Calculated properties

When gaseous Nb(HCOO)F4 is calculated with ωB97X-D3(BJ), the dipole moment μ is 2.01 D. We ran DD-RSH-CAM on C on Ge's site in diamond-cubic Ge [Fd-3m] (remark: this method missed its lab check) and found that its only stable charge state is 0.00 e.